First-principles data

tetragonal Hf₂Zr₂MnFe₃ (P4mm, tetragonal), 2/2 superlattice / DFT-HSE06 (remark: doubtful) / heat of formation 0.16 eV atom⁻¹